Computed values

When the pre-reaction complex of the gas-phase ligand exchange MoO(CH<sub>3</sub>)<sub>3</sub>Cl + Al(CH<sub>3</sub>)<sub>3</sub> → MoO(CH<sub>3</sub>)<sub>4</sub> + Al(CH<sub>3</sub>)<sub>2</sub>Cl (spin multiplicity 1) is calculated with r2SCAN-D4//ωB97X-D3(BJ) (remark: not checked against measurements), the enthalpy relative to the separated reactants at 298 K is -60.7 kJ mol⁻¹. We ran r2SCAN+rVV10 on the monoclinic polymorph of ZrO<sub>2</sub> (P21/c) with 12.5% overall cation-site Ce occupancy built up by filling adjacent cation layers in turn parallel to the bc plane of the polar phase (no external stress, supercell composition Zr<sub>28</sub>Ce<sub>4</sub>O<sub>64</sub>) and found that its average Bader charge per Ce atom is 2.41 e. When the reaction O-H* + Ti(OEt)4 → O-Ti(OEt)3* + EtOH (first ligand exchange) on anatase TiO<sub>2</sub>(001) surface hydroxylated with 4.7 singly coordinated (terminal) OH per nm² (1.28 nm² surface cell) is calculated with ωB97M-V//r2SCAN+rVV10 (remark: not checked against measurements), the ΔE<sub>ads</sub> before reaction (negative if bound) is -2.37 eV and the reaction energy ΔE, separated reactants → separated products, at the most favorable site found is -1.65 eV. When an interstitial H defect in the near-interface region of an Al<sub>2</sub>O<sub>3</sub>/4H-SiC(0001) stack (4.6 Å into the amorphous Al2O3 from interface 2, the C face, (000-1), of 4H-SiC against Al2O3, bonded to 1 O at charge +1, bonded to 1 O at charge -1, Fermi level at the VBM of 4H-SiC, against H2 molecules) is calculated with DFT-r2SCAN (remark: one site in one model; includes a wider rearrangement of the stack; involves a charge that breaks a bond of the interface's own; the H stays a proton, with its electrons on the stack's own atoms; its depth differs with its charge; not checked against measurements), the formation energy for a defect charge of -1 is 0.29 eV. When B1-phase GaN with Zn occupying 12.5% and Ge occupying 12.5% of cation sites (zero pressure, one Ga<sub>36</sub>Zn<sub>6</sub>Ge<sub>6</sub>N<sub>48</sub> SQS) is calculated with DFT-r2SCAN (remark: the same calculation in HSE06 missed its lab check), the calculated energy band gap (counting any defect levels) is 0.50 eV. When SiCl<sub>4</sub> adsorbed on Si-terminated tetragonal MoSi<sub>2</sub>(112) precovered with 4.0 PF<sub>3</sub> per nm² (surface cell area 1.24 nm²) is calculated with RPBE//rev-vdW-DF2 (remark: the same calculation in rev-vdW-DF2 missed its lab check on clean surfaces; the surface itself rearranges; the layer rearranges into a lower form than its reference; an adsorbed state may be short-lived; the layer has a lower arrangement that the search missed; the search may have missed a lower arrangement of the layer), the adsorption energy E<sub>ads</sub> (negative = bound) is 0.20 eV and the coverage-induced change in adsorption energy from the clean surface (positive if weaker) is -0.03 eV. When the reaction AlH(CH3)2* → Al(CH3)2* + H* on Al/Ni-terminated NiAl(110) precovered with 2.4 acac per nm² (1.64 nm² cell, acac: acetylacetonate) is calculated with r2SCAN+rVV10//rev-vdW-DF2 (remark: the same calculation in rev-vdW-DF2 missed its lab check on clean surfaces' barriers), the apparent activation barrier, referenced to the gas-phase reactant is -1.87 eV. When the elementary step N<sub>2</sub>H<sub>4</sub>* → NH<sub>2</sub>NH* + H* on Ir(211) precovered with 1.6 cyclopentadienyl groups per nm² (surface cell area 1.82 nm²) is calculated with optB88-vdW//rev-vdW-DF2 (remark: not checked against measurements), the reaction energy for separately adsorbed reactants and products is -0.68 eV. We ran r2SCAN on HSE06 geometries on the Sn<sub>Si</sub>–Sn<sub>Si</sub> center in alpha-quartz silicon(IV) oxide (charge -1, spin 1/2, about C1 symmetry, nucleus: O with 2 Sn at 1.97 to 2.03 Å, with the most spin) (remark: a lower, rearranged state exists; in a test radical the isotropic part was over 25% off the all-electron value) and found that its a<sub>iso</sub>(¹⁷O) is -120 MHz and its anisotropic ¹⁷O hyperfine coupling constant b (A∥ = a + 2b) is -59.1 MHz. When an In atom (with a share of the trapped electrons; neighbours O at 2.17, 2.26, 2.27 and 2.43 Å; nearest metal Zn at 2.80 Å; 1.64 Å from the defect) at an O vacancy (charge 0; the missing O was bonded to 1 In and 2 Zn; nearest metals Zn at 1.6 Å, In at 1.6 Å, Zn at 1.9 Å, Ga at 3.4 Å and Ga at 3.6 Å) in amorphous In-Ga-Zn oxide (In:Ga:Zn = 1:2:1) is calculated with r2SCAN ΔSCF (remark: not checked against measurements; a learned potential made the glass), the In 3d XPS binding energy shift vs. the mean over In atoms in the defect-free film is -0.21 eV. When NH<sub>2</sub>O⁻ attack on SiH<sub>2</sub>(GeH<sub>3</sub>)–H (molecular model of SiGe) in water with rupture of the Si–H bond (explicit solvation by 3 further H2O, 1 mol dm⁻³ etchant, by an associative mechanism) is calculated with ωB97M-V/SMD//B3LYP-D4 (remark: this method missed its lab check), the electronic energy change on forming the reactant complex from the isolated reactants is -23.1 kJ mol⁻¹, the electronic energy of INT (adduct) relative to infinitely separated reactants is -48.7 kJ mol⁻¹, the electronic energy at the second saddle point (breaking Si···H bond, transfer of H) with the separated reactants taken as zero is 22.3 kJ mol⁻¹ and the electronic energy ΔE of the product complex referenced to the free reactants is -96.2 kJ mol⁻¹. When co-substituted antipolar Pbca-Hf<sub>0.5</sub>Zr<sub>0.5</sub>O<sub>2</sub> with Al at a cation fraction of 6.25% and H at an anion fraction of 3.12% (zero pressure, one Hf<sub>15</sub>Zr<sub>15</sub>Al<sub>2</sub>O<sub>62</sub>H<sub>2</sub> SQS) is calculated with DFT-PBEsol (remark: not checked against measurements), the total energy difference with respect to the polar Pca2_1 polymorph is -1.8 meV per formula unit. We ran RPBE//rev-vdW-DF2 on Rh(C<sub>2</sub>H<sub>4</sub>)<sub>2</sub>(ads) → Rh(C<sub>2</sub>H<sub>4</sub>)(ads) + C<sub>2</sub>H<sub>4</sub>(ads) on Rh(100) (remark: this method puts whole depositions too far uphill) and found that its reaction energy for separately adsorbed reactants and products is -0.17 eV. When a Ga atom (bonded to 4 O at 1.81 to 1.86 Å) (the higher in coupling of 2 such) in amorphous In-Ga mixed oxide with a molar In-to-Ga ratio of 1:5 (non-defective cell, melt-quench realization 3) is calculated with r2SCAN with semicore states (remark: such values missed their lab check; a learned potential made the glass), the C_Q(⁷¹Ga) is 17.4 MHz. We ran rev-vdW-DF2 on the surface reaction CH<sub>3</sub>CCH<sub>2</sub>_ads → CH<sub>3</sub>CCH_ads + H_ads on NiSi(010) terminated by both Ni and Si atoms (axis convention b < a < c) (remark: not checked against measurements) and found that its reaction energy for separately adsorbed reactants and products is -0.19 eV. When the 96 O atoms in amorphous InGaZnO_x (In/Ga/Zn molar ratio 1/3/2) (non-defective cell, melt-quench realization 8) is calculated with r2SCAN with semicore states (remark: such values missed their lab check; a learned potential made the glass), the mean absolute ¹⁷O quadrupolar coupling constant C_Q over all sites is 4.12 MHz, the mean absolute ¹⁷O quadrupolar coupling constant C_Q over the 66 sites coordinated by 3 metal atoms is 4.76 MHz and the mean absolute ¹⁷O quadrupolar coupling constant C_Q over the 29 sites coordinated by 4 metal atoms is 2.63 MHz.